{"compound": "clean TiN(100) vs. a-SiO₂ with 4.1 OH/nm²", "system": "initial uptake of TiCl4 after the inhibitor bis(dimethylamino)dimethylsilane (100 Pa; a full layer wherever it stays), P_prec = 10 Pa", "method": "transition-state theory on optB88-vdW//r²SCAN+rVV10 (no better than guessing on published processes)", "remark": "r2SCAN+rVV10 missed its lab check on sticking probabilities; first steps on ideal surfaces, not a film's selectivity; one patch of a glass that a learned potential made; the slab has a lower form; this approach missed its lab check on selectivity; uptake on SiO2 may be too high; uptake on TiN(100) may be too high", "decades of uptake selectivity, TiN(100) over SiO₂, at 150 °C": 3.3, "decades of uptake selectivity, TiN(100) over SiO₂, at 250 °C": 3.5, "decades of uptake selectivity, TiN(100) over SiO₂, at 350 °C": 3.7}